Computed values

When Sc on Hf's site in 1T-HfSe2 (P-3m1) is calculated with HSE06, the transition level ε(0/−) measured from the VBM is 0.01 eV and the transition level ε(0/−) measured down from the CBM is 1.16 eV.

When a Te-on-Zn antisite in Zn4Te3Se (P-43m, cubic) is calculated with r2SCAN+rVV10 with HSE06 band edges, the 0–0 transition energy for hole capture starting from charge state -1 is 1.33 eV, the relaxation energy for hole capture in charge state -1 is 0.81 eV, the emission peak energy for radiative hole capture in charge state -1 is 0.52 eV and the PL band width W(300 K) for hole capture by the -1 state is 0.48 eV.